Calculated properties

gaseous Nb(tBu)F4, name: (tert-butyl)tetrafluoroniobium / G0W0@ωB97X-D3(BJ)//ωB97X-D3(BJ) (remark: not checked against measurements) / binding energy of occupied level 13, counted from the highest, with levels of like energy grouped: 16.3 eV / binding energy of occupied level 14, counted from the highest, with levels of like energy grouped: 16.4 eV / binding energy of occupied level 15, counted from the highest, with levels of like energy grouped: 16.5 eV / binding energy of occupied level 16, counted from the highest, with levels of like energy grouped: 16.7 eV / binding energy of occupied level 17, counted from the highest, with levels of like energy grouped: 17.2 eV / binding energy of occupied level 18, counted from the highest, with levels of like energy grouped: 18.7 eV
gaseous Si(OH)(OtBu), name: (tert-butoxo)(hydroxo)silicon / G0W0@ωB97X-D3(BJ)//ωB97X-D3(BJ) / binding energy of occupied level 13, counted from the highest, with levels of like energy grouped: 19.5 eV
gaseous 1,2,4,5-C6H2F4, name: 1,2,4,5-tetrafluorobenzene / G0W0@ωB97X-D3(BJ)//ωB97X-D3(BJ) / binding energy of occupied level 13, counted from the highest, with levels of like energy grouped: 18.4 eV / binding energy of occupied level 14, counted from the highest, with levels of like energy grouped: 19.3 eV / binding energy of occupied level 15, counted from the highest, with levels of like energy grouped: 19.4 eV / binding energy of occupied level 16, counted from the highest, with levels of like energy grouped: 19.8 eV
gaseous MoSF4, name: tetrafluorosulfidomolybdenum / G0W0@ωB97X-D3(BJ)//ωB97X-D3(BJ) (remark: not checked against measurements) / binding energy of occupied level 13, counted from the highest, with levels of like energy grouped: 36.9 eV
gaseous PH2(OtBu), name: (tert-butoxy)phosphine / G0W0@ωB97X-D3(BJ)//ωB97X-D3(BJ) / binding energy of occupied level 13, counted from the highest, with levels of like energy grouped: 18.3 eV
gaseous VCl3(OtBu), name: (tert-butoxo)trichlorovanadium / G0W0@ωB97X-D3(BJ)//ωB97X-D3(BJ) (remark: not checked against measurements) / binding energy of occupied level 13, counted from the highest, with levels of like energy grouped: 13.6 eV / binding energy of occupied level 14, counted from the highest, with levels of like energy grouped: 13.7 eV / binding energy of occupied level 15, counted from the highest, with levels of like energy grouped: 13.8 eV / binding energy of occupied level 16, counted from the highest, with levels of like energy grouped: 14.2 eV / binding energy of occupied level 17, counted from the highest, with levels of like energy grouped: 14.8 eV / binding energy of occupied level 18, counted from the highest, with levels of like energy grouped: 16.2 eV
gaseous TaCl4(O2CH), name: tetrachloro(formato)tantalum / G0W0@ωB97X-D3(BJ)//ωB97X-D3(BJ) (remark: not checked against measurements) / binding energy of occupied level 13, counted from the highest, with levels of like energy grouped: 14.9 eV / binding energy of occupied level 14, counted from the highest, with levels of like energy grouped: 16.9 eV / binding energy of occupied level 15, counted from the highest, with levels of like energy grouped: 17.8 eV / binding energy of occupied level 16, counted from the highest, with levels of like energy grouped: 18.3 eV / binding energy of occupied level 17, counted from the highest, with levels of like energy grouped: 21.7 eV / binding energy of occupied level 18, counted from the highest, with levels of like energy grouped: 24.8 eV
gaseous YH(tBu)2, name: bis(tert-butyl)hydridoyttrium / G0W0@ωB97X-D3(BJ)//ωB97X-D3(BJ) (remark: not checked against measurements) / binding energy of occupied level 13, counted from the highest, with levels of like energy grouped: 31.5 eV